1. monoclinic AgC5N6H3 (No. 14): HSE06 calculated smallest direct gap 3.149 eV
2. orthorhombic Au-Ag-Pd-Sn compound Au7AgPdSn3 (No. 44): r²SCAN formation energy -0.07 eV per atom
3. Sc5Co4Pd (P4/mmm): BEEF-vdW density of electronic states g(E) within roughly 0.2 eV on either side of the Fermi level 0.553 states/eV per atom
4. orthorhombic B3C2Gd2 (No. 65), -0.75% strain applied along the [001] axis: r²SCAN+SOC calculated energy band gap 0.00 eV
5. Ca2MnCrF10 (P-1), at 6 GPa: AM05 largest local magnetic moment (spin contribution) 3.543 μ_B
6. tetragonal AgCuGeHgS4 (No. 82): PET-MAD-S 1.6 (machine-learned potential) formation energy -0.36 eV per atom
7. monoclinic As3Bi3Nb4Ta2 (No. 8): SOGGA (remark: doubtful: it includes the strain energy of another functional's geometry) formation energy -0.15 eV per atom
8. cubic Nb-Co-Ir compound NbCo2Ir (No. 225): r²SCAN D_calc 12.25 g/cm^3, average nearest-neighbor distance 2.608 angstrom, unit-cell edge length a 6.024 angstrom, mean Ir-site bond distance (CN = 8) 2.608 angstrom
9. C14F8S2 (P21/c): LDA (remark: doubtful: it relaxed to a cell whose proportions differ from the given one's by over 8%) atomic volume 11.9 Å3/atom
10. monoclinic FeS2Sc4Se (No. 10): r²SCAN mean Fe-site bond distance (CN = 6) 2.551 angstrom
11. rhombohedral I2Sr2Te (No. 166): vdW-DF-cx B0 20 GPa
12. monoclinic La-Tl-Sn compound La3Tl4Sn2 (No. 12): PBEsol formation energy -0.52 eV per atom
13. Pt3Si (C2/m), -3% biaxial strain in the (100) plane: r²SCAN density of electronic states g(E) within roughly 0.2 eV on either side of the Fermi level 0.275 states/eV per atom, strain energy per atom 24.86 meV per atom, mean in-plane normal stress in the tension-positive convention -7.903 GPa
14. RbMgCuTe2 (I-4m2): PET-MAD-S 1.6 (machine-learned potential) polycrystalline shear modulus in the Voigt-Reuss-Hill approximation 12.97 GPa, Hill Young's modulus EH 33.12 GPa, elastic constant C11 57.25 GPa, elastic constant C12 8.73 GPa, elastic constant C13 12.99 GPa, elastic constant C33 40.62 GPa
15. tetragonal Mn-Cu-Zn compound MnCu3Zn4 (No. 123), biaxially strained by +1.5% in the (100) plane: PBEsol density of electronic states g(E) within roughly 0.2 eV on either side of the Fermi level 0.348 states/eV per atom, spin polarisation near the Fermi level -18.67 %, largest local magnetic moment (spin contribution) 2.700 μ_B, strain energy per atom 3.190 meV per atom, mean in-plane normal stress in the tension-positive convention 2.792 GPa
16. Ru2Ir3Co (Amm2), -1% uniaxial strain along [100]: PBEsol unit-cell edge length a 4.216 angstrom, lattice constant b 2.701 angstrom, length of lattice vector c 13.92 angstrom, D_calc 17.55 g/cm^3, average nearest-neighbor distance 2.596 angstrom, minimum first-shell coordination distance d_min of Ir 2.560 angstrom
17. BaCaZnSe3 (P21/m): r²SCAN unit-cell edge length a 4.247 angstrom, lattice constant b 11.05 angstrom, length of lattice vector c 7.386 angstrom, D_calc 4.798 g/cm^3, average nearest-neighbor distance 2.686 angstrom
18. Sr2AuAsO6 (C2/m), -1.5% biaxial strain in the (010) plane: HSE06 atomic volume 12.9 Å3/atom
19. BaGe2 (P-3m1), on the lattice of BaSi2: r²SCAN density of electronic states g(E) within roughly 0.2 eV on either side of the Fermi level 0.110 states/eV per atom
20. orthorhombic CuPPtS2 (No. 36): optB88-vdW atomic volume 17.3 Å3/atom
21. trigonal Al3As2N (No. 156), at the lattice parameters of Ga3NAs2: HSE06 calculated energy band gap 0.00 eV
22. Co6ZrSi4 (P-6m2): PET-OMat-S (machine-learned potential) atomic volume 12.0 Å3/atom
23. NaGaCr2O8 (C2/m), +1.2% biaxial strain in the (100) plane: r²SCAN0 calculated smallest direct gap 4.592 eV
24. NaAgPbSe2 (P2/c): PBEsol atomic volume 26.6 Å3/atom